{"compound": "TiIrAu", "system": "(100) film, about 13 Å thick (on the ordered crystal's own axes), with Cu for the outermost Au", "method": "PBEsol", "calculated band gap [eV]": 0.00}
{"compound": "LiH2N", "space_group": "C2/c", "method": "GW (G0W0@r2SCAN)", "calculated band gap [eV]": 5.24}
{"compound": "Sc6As2PSb2Bi", "space_group": "C2/m", "method": "HSE06", "calculated band gap [eV]": 0.00}
{"compound": "hexagonal intermetallic Cu3In(0001) surface", "space_group": "P6_3/mmc", "system": "4.3 Å film", "method": "HSE06", "calculated band gap [eV]": 0.00}
{"compound": "Fe3CoNi", "space_group": "P4mm", "system": "(110) surface, 6.9 Å film", "method": "r²SCAN", "calculated band gap [eV]": 0.00}
{"compound": "Pt2ZnGa2", "system": "(100) film, about 14 Å thick (on the ordered crystal's own axes)", "method": "r²SCAN", "calculated band gap [eV]": 0.00}
{"compound": "LaHfRh2", "space_group": "P4/mmm", "system": "(110) surface, 9.2 Å film", "method": "HSE06", "calculated band gap [eV]": 0.00}
{"compound": "tetragonal intermetallic Rh5Pd", "space_group": "P4/mmm", "method": "HSE06", "calculated band gap [eV]": 0.00}
{"compound": "orthorhombic intermetallic MnFeZnAl", "space_group": "Pmmm", "method": "PBEsol+SOC", "calculated band gap [eV]": 0.00}
{"compound": "orthorhombic rubidium lead oxide Rb2PbO3", "space_group": "Pnma", "method": "HSE06", "calculated band gap [eV]": 2.77}
{"compound": "orthorhombic Ag2Nb3Se6Te", "space_group": "Amm2", "method": "HSE06", "calculated band gap [eV]": 0.00}
{"compound": "orthorhombic alumina", "space_group": "Cmc2_1", "method": "HSE06", "calculated band gap [eV]": 6.07, "lab value": "Al2O3 (phase not stated): band gap = 9.0 eV (approximate)"}
{"compound": "AuAg4Al", "space_group": "Cmmm", "system": "(100) surface, 7.8 Å film", "method": "HSE06", "calculated band gap [eV]": 0.00}
{"compound": "tetragonal intermetallic Ti4CuGa5(110) surface", "space_group": "P4/m", "system": "4.4 Å film", "method": "HSE06", "calculated band gap [eV]": 0.00}
{"compound": "WSTe", "space_group": "R3m", "system": "sheet, 1 layer", "method": "PBEsol+D3(BJ)+SOC", "calculated band gap [eV]": 1.24}
{"compound": "FrLiMgTe2", "space_group": "I-4m2", "system": "(100) surface, 11.5 Å film", "method": "HISS", "remark": "doubtful: the cells may differ in a second way, such as a distortion that only some of them made, so their differences needn't come from the stated change", "calculated band gap [eV]": 2.45}
{"compound": "hexagonal titanium monosulfide(11-20) surface", "space_group": "P6_3/mmc", "system": "8.0 Å film", "method": "AM05", "calculated band gap [eV]": 0.00}
{"compound": "orthorhombic tantalum niobium tungsten silicide TaNbWSi6(100) surface", "space_group": "Fmm2", "system": "4.6 Å film", "method": "HSE03", "calculated band gap [eV]": 0.00}
{"compound": "La9Ga4", "space_group": "I4/m", "system": "(101) surface, 9.3 Å film", "method": "BEEF-vdW", "calculated band gap [eV]": 0.00}
{"compound": "Ca4Mg", "space_group": "I4/m", "system": "(100) surface, 9.6 Å film", "method": "PBEsol", "calculated band gap [eV]": 0.00}
{"compound": "monoclinic tin sulfide Sn5S6(010) surface", "space_group": "C2/m", "system": "11.2 Å film", "method": "PBEsol", "calculated band gap [eV]": 0.39}
{"compound": "monoclinic rubidium copper oxide RbCuO2", "space_group": "P2_1/m", "method": "GW (G0W0@r2SCAN)", "calculated band gap [eV]": 3.36}
{"compound": "Ir2CuZn", "space_group": "P4mm", "system": "(110) surface, 5.7 Å film", "method": "PBEsol", "calculated band gap [eV]": 0.00}
{"compound": "Hf4SiP", "space_group": "P4/mcc", "method": "PBEsol", "calculated band gap [eV]": 0.00}
{"compound": "orthorhombic La4SbSe3", "space_group": "Pmmm", "method": "PBEsol", "calculated band gap [eV]": 0.00}
{"compound": "tetragonal intermetallic Ti4RhPd(101) surface", "space_group": "P4/mmm", "system": "11.6 Å film", "method": "r2SCAN+D3(BJ)-ATM", "calculated band gap [eV]": 0.00}
{"compound": "ZnGa2Se4", "space_group": "Fd-3m", "method": "GAM", "calculated band gap [eV]": 0.00, "lab value": "ZnGa2Se4 (phase not stated): band gap = 2.2 eV (298 K, approximate value)"}
{"compound": "CaThI6", "space_group": "C2/m", "method": "HSE06+D3(BJ)", "calculated band gap [eV]": 3.47}
{"compound": "CsPo", "space_group": "P63/mmc", "method": "TASK", "calculated band gap [eV]": 0.00}
{"compound": "tetragonal intermetallic MgW4Ir5(110) surface", "space_group": "P4/mmm", "system": "5.9 Å film", "method": "HSE06", "calculated band gap [eV]": 0.00}
{"compound": "tetragonal intermetallic Mg2Sc3Ag", "space_group": "P4/mmm", "method": "HSE06", "calculated band gap [eV]": 0.00}
{"compound": "tetragonal Tl2SeCl2Br4(101) surface", "space_group": "I4/m", "system": "5.8 Å film", "method": "PBEsol", "calculated band gap [eV]": 2.01}